When DyMoB4 [Pbam, No. 55] is calculated with r2SCAN+SOC (remark: The undoped crystal's own electrons and holes change the coefficient by 10 μV/K or more up to 10¹⁸ per cm³ at 300 K, up to 10¹⁹ at 600 K and up to 10²⁰ at 900 K, and the second set's often at heavier doping and lower temperature too. Those values, of which some even have their sign reversed, hang on the gap, and on giving electrons and holes the same relaxation time. r2SCAN usually makes a gap too narrow. In the DFT code and without spin-orbit coupling, HSE06 gives these bands a gap of 0.49 eV), the S (undoped, τ ∝ 1/DOS, 300 K) is 138 μV K⁻¹, the S (undoped, τ ∝ 1/DOS, 600 K) is 122 μV K⁻¹ and the S (undoped, τ ∝ 1/DOS, 900 K) is 96 μV K⁻¹.
We ran r2SCAN+SOC on PbSe3 [P21/m] (remark: The undoped crystal's own electrons and holes change the coefficient by 10 μV/K or more up to 10¹⁸ per cm³ at 300 K, up to 10¹⁹ at 600 K and up to 10²⁰ at 900 K, and the second set's often at heavier doping and lower temperature too. Those values hang on the gap, and on giving electrons and holes the same relaxation time. r2SCAN usually makes a gap too narrow. HSE06 gives these bands a gap of 0.39 eV) and found that its S (undoped, τ ∝ 1/DOS, 300 K) is -255 μV K⁻¹, its S (undoped, τ ∝ 1/DOS, 600 K) is -117 μV K⁻¹ and its S (undoped, τ ∝ 1/DOS, 900 K) is -43 μV K⁻¹.